First-principles data

[PBEsol+DMFT] intermetallic Y2RhAgAl4 in Amm2, orthorhombic: largest lasting moment of a d shell in the paramagnet = 0.016 μB, largest instantaneous moment of a d shell = 1.146 μB, mass enhancement of the quasiparticles = 1.010
[PBEsol+DMFT] Sr2Cr3As2O2 in I-4m2, tetragonal, (001)-plane biaxial strain: -3%, cell clamped out of plane: largest lasting moment of a d shell in the paramagnet = 3.609 μB, largest instantaneous moment of a d shell = 3.722 μB
[PBEsol+DMFT] yttrium manganese gallium carbide YMn2Ga2C in P4/mmm, tetragonal, -1% uniaxial deformation along [100]: largest lasting moment of a d shell in the paramagnet = 1.378 μB, largest instantaneous moment of a d shell = 2.358 μB, mass enhancement of the quasiparticles = 2.764
[PBEsol+DMFT] intermetallic Mg2RuGa in Imm2, orthorhombic: largest lasting moment of a d shell in the paramagnet = 0.065 μB, largest instantaneous moment of a d shell = 1.358 μB, mass enhancement of the quasiparticles = 1.139
[PBEsol+DMFT] intermetallic VRuPtAu in Pmmm, orthorhombic, under biaxial strain of -1.5% in the (100) plane: largest lasting moment of a d shell in the paramagnet = 0.739 μB, largest instantaneous moment of a d shell = 2.003 μB, mass enhancement of the quasiparticles = 1.541
[PBEsol+DMFT] intermetallic RuCoAl in Cmcm, orthorhombic, under biaxial strain of +0.8% in the (001) plane: largest lasting moment of a d shell in the paramagnet = 1.196 μB, largest instantaneous moment of a d shell = 1.741 μB, mass enhancement of the quasiparticles = 2.708
[PBEsol+DMFT] V4NiZn in P4/mmm: largest lasting moment of a d shell in the paramagnet = 0.292 μB, largest instantaneous moment of a d shell = 1.928 μB, mass enhancement of the quasiparticles = 1.342
[PBEsol+DMFT] Hf3TiCN3 in P3m1, trigonal: largest lasting moment of a d shell in the paramagnet = 0.069 μB, largest instantaneous moment of a d shell = 1.390 μB, mass enhancement of the quasiparticles = 1.050
[PBEsol+DMFT] intermetallic Pt2Ni2CuRu3 in Fmmm, orthorhombic, under biaxial strain of -1% in the (001) plane: largest lasting moment of a d shell in the paramagnet = 0.358 μB, largest instantaneous moment of a d shell = 1.598 μB, mass enhancement of the quasiparticles = 1.348
[PBEsol+DMFT] beta-TiBr3 in P63/mcm: largest lasting moment of a d shell in the paramagnet = 0.514 μB, largest instantaneous moment of a d shell = 1.445 μB, mass enhancement of the quasiparticles = 1.531
[PBEsol+DMFT] 3R-niobium(IV) selenide, under biaxial strain of -1% in the (0001) plane: largest lasting moment of a d shell in the paramagnet = 0.258 μB, largest instantaneous moment of a d shell = 1.711 μB, mass enhancement of the quasiparticles = 1.185
[PBEsol+DMFT] scandium vanadium oxide Sc2V2O7 in C2/m, monoclinic: largest lasting moment of a d shell in the paramagnet = 0.816 μB, largest instantaneous moment of a d shell = 1.607 μB, mass enhancement of the quasiparticles = 2.591